r²SCAN+rVV10 run on Cu₂LaSr [R3m] finished: formation energy from the elements = 0.0 eV per atom
r2SCAN run on V₂AuPdS₄ [P3̄m1] finished: rigidity modulus = 51.5 GPa, tensile modulus = 129 GPa, ν = 0.25, density = 6.71 g/cc, bulk modulus B = 70.1 GPa, elastic anisotropy (universal index) = 2.2
r2SCAN run on MgCuGe [I4/mmm] finished: interband ε2 at 3 eV = 12, interband ε2 at 5 eV = 8.4
r2SCAN run on Sn₆Co₄Ca [I4̄2m] finished: elastic stiffness constant C11 = 203 GPa, elastic stiffness constant C12 = 45.3 GPa, elastic stiffness constant C13 = 64.0 GPa, elastic stiffness constant C33 = 213 GPa, elastic stiffness constant C44 = 68.3 GPa, elastic stiffness constant C66 = 34.0 GPa
r2SCAN run on CsCaZnF6 [C2/m] finished: formation energy from the elements = -3.0 eV per atom
r2SCAN run on Au₇Mg₁₂Ba₂ [P6̄] finished: elastic stiffness constant C11 = 76.3 GPa, elastic stiffness constant C12 = 42.1 GPa, elastic stiffness constant C13 = 49.6 GPa, elastic stiffness constant C33 = 68.9 GPa, elastic stiffness constant C44 = 25.5 GPa
r2SCAN run on PdCrGeO6 [P42nm] finished: mean atomic spin moment of chromium including its induced spin density = 2 Bohr magnetons
r²SCAN+rVV10 run on C₁₄H₈Br₂ [P2₁] finished: elastic stiffness constant C44 = 3.1 GPa, elastic stiffness constant C55 = 8.0 GPa, elastic stiffness constant C66 = 6.2 GPa, elastic stiffness constant C15 = -1.8 GPa, elastic stiffness constant C25 = 1.8 GPa, elastic stiffness constant C35 = -4.9 GPa
r2SCAN run on SmMg2H7 [P41212] finished: rigidity modulus = 48.0 GPa, tensile modulus = 117 GPa, ν = 0.22, density = 3.81 g/cc, bulk modulus B = 70.1 GPa, elastic anisotropy (universal index) = 0.19
r²SCAN+rVV10 run on ordered K₀.₅Li₀.₅NH₂ [Pnma] finished: elastic stiffness constant C44 = 11.7 GPa, elastic stiffness constant C55 = 17.5 GPa, elastic stiffness constant C66 = 10.1 GPa
r2SCAN run on Er₂B₂O₅Cl₂ [Pbam] finished: erbium 5d occupation number per atom = 1.2, erbium 5d band centre (filled states only, valence band top at zero) = -2.49 eV, boron 2p occupation number per atom = 1.0, boron 2p band centre (filled states only, valence band top at zero) = -4.26 eV, oxygen 2p occupation number per atom = 4.9, oxygen 2p band centre (filled states only, valence band top at zero) = -2.69 eV
r²SCAN+rVV10 run on Sr5Br8Cl2 [P4/n] finished: ΔE_hull = 0.0 meV/atom, cohesive energy of the solid = 4.15 eV per atom, density = 4.20 g/cc